Computed values

1. Ba(ClO2)2 (C2): r2SCAN net magnetization 0.00 μB/atom
2. Be4MgPd (F-43m): r2SCAN+rVV10 net magnetization 0.00 μB/atom
3. CaINZn (Pmma): r2SCAN net magnetization 0.00 μB/atom
4. O9V2Zr2 (Cmce): r2SCAN net magnetization 0.00 μB/atom
5. B2BaO5Zn (C2): r2SCAN net magnetization 0.00 μB/atom
6. RhTe2 (Pnnm): r2SCAN+rVV10 net magnetization 0.00 μB/atom
7. RbHgGeF6 (I4/mmm): HSE06 net magnetization 0.00 μB/atom
8. rubidium azide (Immm): r2SCAN+rVV10 net magnetization 0.00 μB/atom
9. CrKTe3 (Cmcm): r2SCAN+rVV10 (remark: the magnetic order is undecided) net magnetization 0.58 μB/atom
10. Ge2LiMg2Pt2 (P-4m2): PBEsol net magnetization 0.00 μB/atom
11. BiO8RbW2 (C2/c): r2SCAN+rVV10 net magnetization 0.00 μB/atom
12. KBeSb (P63/mmc): PBEsol net magnetization 0.00 μB/atom
13. ClF5H4 (P1): r2SCAN+D4 net magnetization 0.00 μB/atom
14. CsGaH4 (P213): r2SCAN net magnetization 0.00 μB/atom
15. B2Ir2Mg (P4/nmm): r2SCAN net magnetization 0.00 μB/atom
16. magnesium silver antimonide (F-43m): r2SCAN net magnetization 0.00 μB/atom
17. GaLaSb2 (I-42d): r2SCAN net magnetization 0.00 μB/atom
18. BiGeAsO6 (R3): HSE06 net magnetization 0.00 μB/atom
19. Ag2F6GaLi (Fm-3m): r2SCAN net magnetization 0.00 μB/atom
20. NaZnAs (Pca21): r2SCAN net magnetization 0.00 μB/atom
21. Al2Pd5Pr (I4/mmm): r2SCAN (remark: 4f moments left out) net magnetization 0.00 μB/atom
22. Cd4CsSb3 (P4/mmm): r2SCAN net magnetization 0.00 μB/atom
23. Sr2ZrO4 (Pbca): r2SCAN net magnetization 0.00 μB/atom
24. MoSiZr (P-62m): r2SCAN net magnetization 0.21 μB/atom